r2SCAN on HSE06 geometries run on quartz (O2Si) (P3_221), Na_i-Hf_Si pair, charge 0, spin 1/2, about C1 symmetry, nucleus: O with 2 Si at 1.61 Å, 3.35 Å from the atom with the most spin (remark: this charge is never the stable one; in a test radical the isotropic part was over 25% off the all-electron value) finished: isotropic hyperfine interaction with the oxygen-17 nucleus = -34.7 MHz, anisotropic ¹⁷O hyperfine coupling constant b (A∥ = a + 2b) = -1.55 MHz
HSE06 ΔSCF on HSE06+D3(BJ) geometries run on amorphous HfO2 on monolayer WSe2, O atom (bonded to 1 H at 0.96 Å and 2 Hf at 2.07 to 2.19 Å; 2.6 Å from the defect's centre; 1.6 Å into the amorphous HfO2 from the interface) at interstitial H (charge -1; 1.2 Å into the amorphous HfO2 from the interface) in a stack (remark: atoms' shifts narrowly missed their lab check; one small model of the interface) finished: EB − ⟨EB⟩ for O 1s (average taken inside the amorphous HfO2 without the defect) = 0.95 eV
hybrid DFT (HSE06) run on 4H-CSi (P6_3mc), vanadium replacing Si adjacent to Mg replacing Si, 4H polytype, charge +1, spin 1, on the hexagonal site of Si and the quasi-cubic site of Si, about Cs symmetry, nucleus: C with 3 Si at 1.85 to 1.86 Å and 1 Mg at 2.16 Å, 3.41 Å from the atom with the most spin finished: isotropic HFCC for ¹³C = 20.2 MHz, dipolar part of the ¹³C hyperfine interaction, (A∥ − A_iso)/2 = 16.7 MHz, Voronoi atomic spin population ρ = 0.354 electrons, s-projected spin magnetization within the atom's PAW sphere = 0.012 electrons, p contribution to the site's PAW-sphere spin magnetisation = 0.193 electrons
r2SCAN molecular dynamics run on clean Si(100)-p(2×2) buckled-dimer surface after addition of 6.8 HBr per nm², recoil ejection of SiHBr2 from the surface, kick along the outward normal to the group SiHBr2 as a whole, which has 1 Si-Si bond to the surface and whose Si lies 1.29 Å below the highest atom, 1.18 nm² cell at 0 K (remark: not checked against measurements) finished: residual outward E_trans of escaped SiHBr2 (est., E_recoil = 3.642 eV) = 0.05 eV, residual outward E_trans of escaped SiHBr2 (est., E_recoil = 3.845 eV) = 0.14 eV, residual outward E_trans of escaped SiHBr2 (est., E_recoil = 4.056 eV) = 0.25 eV
r2SCAN+rVV10 run on β-Si3N4(0001) slab with 6.0 NH2 and 6.0 NH surface sites per nm², reaction N-H* + W(NtBu)2(NMe2)2 → N-W(NtBu)(NHtBu)(NMe2)2* (addition across a double bond), 1.50 nm² cell (remark: not checked against measurements) finished: transition-state energy above the adsorbed reactants = 1.83 eV, TS energy relative to isolated reactants = 0.99 eV, reverse barrier height = 1.05 eV, overall activation energy (maximum energy increase from any state to any later state) = 1.83 eV
HISS run on interstitial H near the interface of HfO2 on Si(001), 0.5 Å into the Si from interface 2, the lower (001) face of Si against HfO2, bonded to 1 O at charge +1, bonded to 2 Hf at charge -1, Fermi level at the VBM of Si, against H2 molecules (remark: one site in one model; its depth differs with its charge; not checked against measurements) finished: formation energy for a defect charge of +1 = -0.93 eV, formation energy for a defect charge of -1 = 1.20 eV
LC-ωPBE run on an As dangling bond (backed by two Ga and one As) near the interface of Al2O3 on As-terminated GaAs(001), 1.2 Å into the GaAs from interface 1, the upper As-terminated (001) face of GaAs against Al2O3, total charge 0, reaction: among the atoms of As• + HCl, a step that breaks Cl-H and forms As-H (remark: one path at one site in one model; not checked against measurements) finished: energy of the initial state relative to the neutral passivated site alone and a free H atom = -1.06 eV, energy of the final state relative to the neutral passivated site alone and a free H atom = -3.23 eV
G0W0@ωB97X-D3(BJ)//ωB97X-D3(BJ) run on gaseous Si(NH2)(NMe2)3, name: aminotris(dimethylamino)silane (remark: not checked against measurements) finished: ionization energy of occupied level 16, counted from the highest, degenerate levels grouped = 20.9 eV, ionization energy of occupied level 17, counted from the highest, degenerate levels grouped = 22.7 eV, ionization energy of occupied level 18, counted from the highest, degenerate levels grouped = 26.2 eV, ionization energy of occupied level 19, counted from the highest, degenerate levels grouped = 27.2 eV, ionization energy of occupied level 20, counted from the highest, degenerate levels grouped = 27.8 eV
DFT (r2SCAN) run on Ag (Fm-3m), In-Mn pair (In on Ag's site and Mn on Ag's site), 108-site supercell finished: distance between the indium and manganese atoms in the most energetically favorable arrangement found = 5.05 Å
DD-PBE0 on HSE06 geometries run on A-type La2O3, Si_La, charge 0, spin 1/2, about Cs symmetry, nucleus: La with 7 O at 2.39 to 2.85 Å, with the most spin, mean of 2 alike (remark: hardly checked against measurements for such a metal; this charge is never the stable one; probably depends on the cell's size; the orbital term is left out, and may be large; the isotropic part lacks core polarization) finished: ¹³⁹La isotropic hyperfine coupling constant = 31.7 MHz, anisotropic ¹³⁹La hyperfine coupling constant b (A∥ = a + 2b) = 10.8 MHz
LAK on r2SCAN+rVV10 geometries run on 2H-MoS2 (P63/mmc) with Ru on 4.17% of the Mo sites (7.7×10²⁰ cm⁻³), bulk layered crystal, periodic array of neutral dopants, at the undoped r2SCAN+rVV10 lattice, site symmetry mm2, no spin-orbit coupling (remark: not checked against measurements; another form is close in energy, and other methods may prefer it) finished: energy of the lowest split conduction-band-edge level in the doped crystal relative to the undoped edge = -0.174 eV, spectral weight of the lowest sublevel of the split CBM = 12 %, shift with doping of the next-to-lowest level of the split conduction band minimum (CBM) = 0.020 eV, spectral weight of the second-lowest CBM-derived level = 63 %, doping-induced shift of the third-lowest sublevel of the split conduction band edge = 0.125 eV, spectral weight of the third-lowest split conduction-band-edge level = 9 %
RPBE + a Boltzmann size-effect model run on Lu2Au2In (P4/mbm), (101) top surface, current in that plane and perpendicular to [010], single crystal with fully diffuse surfaces (remark: not checked against measurements; its bulk resistivity comes from a calculation that missed its lab check; the phonons aren't converged; the lattice has imaginary phonons at 295 K in one or more functionals) finished: ρ_film (5 nm, 295 K) = 76.5 micro-ohm cm, ρ_film (10 nm, 295 K) = 62.4 micro-ohm cm, ρ_film (20 nm, 295 K) = 55.4 micro-ohm cm
DD-r2SCAN run on HfO4Zr (Pc), H_i-Al_Zr pair, net spin 1 μB at charge -1 and 0 μB at charge -2, in a metastable form at charge -2 (remark: one charge is never the lowest (negative U); such barriers missed their lab check, and real ones can be far lower) finished: classical e⁻ capture barrier (CCD curve crossing, q_initial = -1) = 0.09 eV
PBEsol at r2SCAN's lattice run on sphalerite TeZn, P_Te-Cl_Te pair, charge 0, Cs symmetry, local vibrational mode: the 2nd highest of 9 finished: harmonic wavenumber for a supercell of 64 lattice sites with single-k-point sampling = 335 cm^-1
DFT (r2SCAN) run on amorphous In-Ga-Zn-O (In:Ga:Zn = 3:1:1), O atom (bonded to 3 In at 2.04 to 2.10 Å), defect-free, quenched sample 6 (remark: such values missed their lab check; a learned potential made the glass) finished: ¹⁷O QCC (C_Q) = 5.47 MHz, EFG asymmetry parameter η = 0.21
RPBE on rescaled rev-vdW-DF2 geometries run on hydrogen incorporated at one Al lattice site 5.7 Å beneath the NiAl(100) surface (Al-terminated), H sits at the side of the vacancy, whose formation is included (remark: the same calculation in rev-vdW-DF2 missed its lab check on pure metals; the clean slab may be magnetic) finished: substitution energy of H for Al, H from gaseous ½ H2, Al returned to solid Al = 2.63 eV
DD-RSH-CAM run on Ga7AlAs8 (F-43m), K on Ga's site, an ordered alloy, on the 24g site with 4 As neighbours at a mean 2.46 Å finished: nearest-neighbour distance dNN of K (neighbour: As), charge 0 = 2.84 Å, displacement of K from the lattice site in charge state 0 = 1.19 Å, nearest-neighbour distance dNN of K (neighbour: As), charge -1 = 2.84 Å, displacement of K from the lattice site in charge state -1 = 1.04 Å, nearest-neighbour distance dNN of K (neighbour: As), charge -2 = 2.85 Å, displacement of K from the lattice site in charge state -2 = 0.91 Å
HSE06 on r2SCAN geometries run on amorphous In-Zn-O with In:Zn = 1:3, O atom (bonded to 4 Zn at 1.97 to 2.08 Å), defect-free, quenched sample 6 (remark: such values missed their lab check; a learned potential made the glass) finished: ¹⁷O QCC (C_Q) = -2.49 MHz
ωB97M-V/SMD//B3LYP-D4 run on aqueous hydrolysis of the Si-O bond joining SiF3 and OSi(CH3)3 in a silylated-oxide or low-k-film cluster model, with water as the only reagent, 3 further explicit waters, in pure water, associative path (remark: this method missed its lab check; in ωB97M-V/SMD it lies below a neighboring minimum, so is no barrier from that side) finished: G(TS2) − G(separated reactants) for H transfer at 25 °C = 23.0 kJ/mol
DD-PBE0 run on interstitial N2 molecule in InGaZnO4 (amorphous, 3 K/ps cooling), at a site beside a void where it rests at charge 0 as an N2 molecule, with N bonded to no metal, and N bonded to no metal, Fermi level at the conduction band minimum, against N2 gas (remark: a learned potential made the glass; not checked against measurements; without dispersion; one site in one model; includes a lasting rearrangement of the glass) finished: energy of formation for charge state 0 = 1.45 eV
r2SCAN ΔSCF on r2SCAN+rVV10 geometries run on AlN(0001), with three F for every four top Al atoms, C atom (bonded to 3 H and Al, and to Al of the surface; one of 2 alike) of intact adsorbed AlMe3, coverage 1.00 per nm² (remark: not checked against measurements; the slab has an unscreened polarization field; a bond of the surface opens) finished: C 1s BE shift from the vapor-phase AlMe3 value for C with bonds to 3 H and Al = 0.62 eV, C 1s core-electron binding-energy shift excluding final-state relaxation, relative to C coordinated by 3 H and Al in gas-phase AlMe₃ = 2.04 eV, ΔEFS for C 1s relative to C bonded to 3 H and Al in gaseous AlMe3 = -1.42 eV
DFT (r2SCAN) run on amorphous In-Ga-Zn-O (In:Ga:Zn = 1:2:1), Ga atom (neighbours O at 1.80, 1.85 and 1.86 Å; nearest metal Zn at 2.81 Å; 1.59 Å from the defect) with the most spin in its sphere at an O vacancy with one H 2.0 Å away (charge 0; as H on metal; the missing O was bonded to 2 Ga and 1 Zn; the metals nearest to the vacant site are Ga at 1.6 Å, Zn at 2.1 Å, Ga at 2.3 Å, Ga at 3.1 Å and Zn at 3.1 Å) (remark: a learned potential made the glass; this form is never the stable one in HSE06) finished: s-projected atomic spin population (PAW sphere) = 0.076 electrons, p spin population ρp inside the atom's PAW sphere = 0.107 electrons, d-orbital spin population in the atom's PAW sphere = 0.012 electrons
DFT (r2SCAN) run on amorphous Ga-Zn oxide (Ga:Zn = 1:1), Zn atom (bonded to 4 O; 3.78 Å from the defect) at an O vacancy holding one H (charge +1; as H on metal; the missing O was bonded to 2 Ga and 1 Zn; nearest metals Ga at 1.8 Å, Zn at 2.0 Å, Ga at 2.8 Å, Ga at 3.5 Å and Ga at 3.6 Å) (remark: not checked against measurements; a learned potential made the glass; without the cell's charged background, about 0.2 eV higher per unit of positive charge; with the core hole its sign may differ) finished: Zn 1s binding energy shift in the initial-state approximation, relative to the Zn mean in the pristine film = 0.01 eV, initial-state chemical shift of the Zn 1s XPS binding energy from the same atom's defect-free value = 0.27 eV
r2SCAN on r2SCAN+rVV10 geometries run on slab model of the orthorhombic Pca21 ZrO2 (101) surface (free-standing, 8 cation layers), polar axis c, with 1 × (O replaced by NH) on each face per 37 Å² cell (remark: not checked against measurements; includes the effect of the field from its faces' net charge; the bare film is only metastable; it may have no barrier to the lower form; only metastable) finished: total-energy change per substitution of NH for O on the bare film, with uptake of NH3 and release of H2O (negative when energetically favoured) = 0.983 eV
DFT (r2SCAN) run on amorphous In-Ga-Zn-O (In:Ga:Zn = 2:1:1), H on metal at interstitial H (charge -1) (remark: such values missed their lab check, which had only other elements; a learned potential made the glass; some sites aren't minima in HSE06; some sites include a lasting rearrangement of the glass; most sites probably have a lower form) finished: mean absolute value of C_Q(H-2) over the 6 sites bonded to 1 In plus 1 Ga = 0.053 MHz
optB88-vdW//rev-vdW-DF2 run on SiH3Cl* → SiH2Cl* + H* on I-precovered, Si-terminated tetragonal MoSi2(112) (5.6 I/nm²), 1.24 nm² cell (remark: the same calculation in rev-vdW-DF2 missed its lab check on clean surfaces' barriers; the surface itself rearranges; the layer rearranges into a higher form than its reference, and a lower one may exist; the search may have missed a lower arrangement of the layer) finished: transition-state energy relative to the adsorbed reactant = 1.26 eV, Ea,app (from the gas-phase reactant) = 0.97 eV
harmonic transition-state theory on rev-vdW-DF2 run on the reaction Si2Cl6* → 2 SiCl3* on Si-terminated NiSi2(111) precovered with 15.6 Ni per nm², 1.15 nm² cell (remark: this method missed its lab check on clean surfaces' barriers; only an estimate, as no saddle converged; further bonds break past the saddle) finished: lg(k_fwd/s⁻¹) at 200 °C = 10.0, lg(k_fwd/s⁻¹) at 300 °C = 10.4, lg(k_fwd/s⁻¹) at 400 °C = 10.7, log10 of the reverse rate coefficient in s⁻¹ per surface site at 300 °C, for unit coverages of the reacting species = -10.8, log10 γ at 300 °C, γ = reaction probability per gas-surface collision = 0.0
DFT (r2SCAN) run on HfO4Si (I4_1/amd), Si_Hf-P_Si pair, charge -1, atom: O with 1 P at 1.50 Å and 1 Hf at 2.19 Å, 1.5 Å from the defect finished: ground-state partial charge on oxygen from Bader analysis = -1.47 e, Δq_Bader(O) relative to the pristine bulk = 0.01 e
r2SCAN+rVV10 run on α-Al2O3(0001) (hydroxylated, bridging OH: 15.3 nm⁻²), band of the bend of CH bonded to two C and Ru (the 2nd highest in wavenumber of 7 such; one mode per cell) at the reacting site after the step Ru(chd)(CO)3 → Ru(chd)(CO)2* + CO (chd = 1,3-cyclohexadiene), 1.4 nm² cell (remark: not checked against measurements; the product may have lower forms) finished: out-of-plane IR intensity per cell = 0.6 km/mol
r2SCAN+rVV10 run on periodically repeated stack of (100)-oriented TiO2 and SiO2 layers on a common anatase lattice, 2 and 1 cation planes in turn, stress-free, space group P1 (remark: not checked against measurements) finished: O character of the VBM = 0.97, Ti contribution to the conduction band minimum = 0.93, O contribution to the conduction band minimum = 0.07
DFT (r2SCAN) run on Al8As7Sb (F-43m), Ag_Al, an ordered alloy, on the 16e site with 4 As neighbours at a mean 2.48 Å finished: silver Bader net charge at a total defect charge of -2 = 0.09 e
hybrid DFT (HSE06) run on V_O defect in the interface region of SiO2 on Si(111), 2.2 Å into the amorphous SiO2 from interface 2, at a site bonded to 2 Si, Fermi level at the VBM of Si, against O2 molecules (remark: one site in one model; its rebonding leaves an atom further out short of a bond; not checked against measurements) finished: formation energy for a defect charge of +2 = 5.85 eV